First-principles data

| compound | system | method | remark | zero-point correction to the forward barrier (with hydrogen) [eV] | zero-point correction to the forward barrier (with deuterium) [eV] | zero-point correction to the reverse barrier (with hydrogen) [eV] | zero-point correction to the reverse barrier (with deuterium) [eV] | zero-point correction to the reaction energy (with hydrogen) [eV] | zero-point correction to the reaction energy (with deuterium) [eV] |
|---|---|---|---|---|---|---|---|---|---|
| O vacancy near the interface of SiO2 on the polar faces of 4H-SiC | 5.6 Å into the amorphous SiO2 from interface 2, the C face, (000-1), of 4H-SiC against SiO2, total charge 0, reaction: Si-Si + H2 → Si-H + H-Si | DFT-r2SCAN | one path at one site in one model; only H's modes are counted; not checked against measurements | 0.070 | 0.050 | -0.089 | -0.063 | 0.160 | 0.113 |